compound	symmetry	case	functional	remark	result
reaction acac* → CH3C(CH)O* + CH3CO* on Mo(110)	-	acac: acetylacetonate	optB88-vdW//rev-vdW-DF2	not checked against measurements	reaction energy for separately adsorbed reactants and products -0.31 eV
CuAu-ordered GaAlAs2	P-4m2	Ru interstitial, atomically ordered alloy	r2SCAN with HSE06 band edges	a lower state may be missing; such peaks were too low in GaN	emission peak energy for radiative electron capture in charge state +1 0.88 eV
polar orthorhombic (Pca21) ZrO2 with Ce on 12.5% of the cation sites, with the dopants clustered on neighbouring sites	-	stress-free, Zr28Ce4O64 cell, uniform polarization reversal with oxygen crossing the cation planes, through Pbcm	r2SCAN+rVV10	-	mean anion displacement relative to the cations 0.761 angstrom; effective charge of an anion over its travel -2.03 e
beta-Si3N4	P63/m	P on N's site, on the 6h site with 3 Si neighbours at a mean 1.74 Å, in the growth that favours it most, with chemical potentials relative to the elements of -0.11 eV for P and -2.04 eV for N	r2SCAN with HSE06 band edges	not converged with the cell's size; the defect may not keep this charge in a larger cell; an unsure finite-size correction; not checked against measurements	charge-state +4 formation energy (EF at the VB maximum) 2.95 eV; charge-state +3 formation energy (EF at the VB maximum) 2.39 eV
Ru(EtCp)2 adsorbed on bare rutile TiO2(110)	-	molecularly adsorbed at 0.87 per nm²	r2SCAN+rVV10	-	E_def(surface) 0.13 eV; adsorbate strain energy (distortion/interaction analysis) 0.10 eV; interaction term of the adsorption energy, with adsorbate and surface in their deformed geometries -1.41 eV; ΔEc,nl on adsorption (nonlocal dispersion term) -0.76 eV
amorphous Al2O3 surface bearing 7.2 OH groups per nm²	-	reaction Si(nPr)Cl3 → Si(nPr)Cl2* + Cl* (Si(nPr)Cl3 = trichloro(propyl)silane), 10 Pa gas pressure, 1.11 nm² cell	transition-state theory on ωB97M-V//r2SCAN+rVV10	r2SCAN+rVV10 missed its lab check on sticking probabilities; includes a surface proton's move; one patch of a glass that a learned potential made; the slab has a lower form; with estimated vibrations	log k (base 10, k in s⁻¹) for the surface reaction from the adsorbed state at 250 °C 3.2
gallium zinc oxide (amorphous, 1 Ga per 1 Zn)	-	O atom (neighbours Ga at 1.90 Å (which has 4 O), Zn at 1.95 Å (3 O), Zn at 2.03 Å (4 O), Zn at 2.14 Å (4 O); 3.86 Å from the defect) at an O vacancy holding one H (charge 0; as H on metal; the missing O was bonded to 2 Ga and 1 Zn; nearest metals Ga at 1.6 Å, Ga at 1.9 Å, Zn at 2.5 Å, Zn at 3.0 Å and Zn at 3.3 Å)	DFT-r2SCAN	not checked against measurements; a learned potential made the glass; this form is never the stable one in HSE06	contact hyperfine parameter for O-17 -27.6 MHz; principal ¹⁷O hyperfine coupling constant of smallest magnitude -18.8 MHz; intermediate-magnitude principal value of the ¹⁷O hyperfine tensor -18.9 MHz; principal ¹⁷O hyperfine coupling constant of largest magnitude -45.1 MHz
gas-phase reaction GaMe2(NHtBu) → GaMe2(NH2) + Me2C=CH2	-	-	PBE0-D3(BJ)	not checked against measurements	one-step activation enthalpy at 298 K 281.2 kJ/mol; single-step entropy of the transition state relative to the reactants at 298 K and 1 bar 7 J/(mol K)
the gas-phase dissociative ionization e⁻ + TaCl2Br → TaClBr⁺ + Cl + 2 e⁻	-	-	CCSD(T)//ωB97X-D3(BJ)	not checked against measurements; a ground state's spin is unsure	thermodynamic threshold (T = 0 K) 12.40 eV
gaseous VO(OH)2	-	name: dihydroxooxovanadium	B2GP-PLYP-D3(BJ)//ωB97X-D3(BJ)	not checked against measurements; spin-contaminated	vertical electron affinity EA_v 0.40 eV
tetragonal Pt2Si	-	-	PBEsol + Boltzmann transport	the same calculation in r2SCAN missed its lab check	ρa(373 K), phonon-limited 6.01 micro-ohm cm; c-axis phonon-limited resistivity at 373 K 4.31 micro-ohm cm; directionally averaged electron-phonon resistivity at 373 K 5.31 micro-ohm cm
amorphous In-Ga-Zn-O (In:Ga:Zn = 1:3:6)	-	O atom (bonded to 1 Ga and 3 Zn at 1.90 to 2.27 Å), quenched sample no. 1, free of defects	HSE06 on r2SCAN geometries	such values missed their lab check; a learned potential made the glass	oxygen-17 quadrupolar coupling C_Q 2.46 MHz
clean Ge(100)-p(2×2) surface with asymmetric dimers	-	N atom (in H8NSi3; bonded to 3 Si) of reacted trisilylamine (split into H8NSi3 (on Ge) and H (on Ge)), surface coverage 0.78 nm⁻²	HSE06 ΔSCF on r2SCAN+rVV10 geometries	not checked against measurements; other products may be lower	ΔEB(N 1s) relative to N bound to 3 Si in SiH3(NSi2H6)(g) -0.88 eV
the aqueous cleavage of the Ge-Si bond of GeH2(SiH3)-SiH3 (a cluster model of SiGe) by F⁻ with NH4⁺	-	3 further explicit waters, etchant at 1 mol/L, its parts already together, direct path with no adduct	ωB97M-V/SMD//B3LYP-D4	this method missed its lab check; ωB97M-V's barriers for Ge and SiGe are far above those from measured etch rates	Gibbs energy of activation at 25 °C taken as the largest increase from the reactants or any preceding minimum 168.8 kJ/mol; log10 of the Eyring rate constant per bond (s⁻¹) at 25 °C and 1 M preassociated etchant -16.8
clean (100) surface of TiN	-	reaction BuCCH → C6H10* (in which its C bonds to the surface's N; BuCCH = 1-hexyne), 10 Pa gas pressure, 1.16 nm² cell	transition-state theory on optB88-vdW//r2SCAN+rVV10	r2SCAN+rVV10 missed its lab check on sticking probabilities; with estimated vibrations	log k (base 10, k in s⁻¹) for the surface reaction from the adsorbed state at 250 °C 5.3
a-InGaZnO4	-	O atom (bonded to 1 In, 1 Ga and 1 Zn; 3.55 Å from the defect) at interstitial H (charge -1; as H on metal; nearest metals In at 1.8 Å, In at 1.8 Å, Ga at 2.7 Å, Ga at 3.1 Å and In at 3.2 Å)	DFT-r2SCAN	such values missed their lab check; a learned potential made the glass; usually not the lowest form at this charge	oxygen-17 quadrupolar coupling C_Q 3.54 MHz; EFG asymmetry parameter η 0.44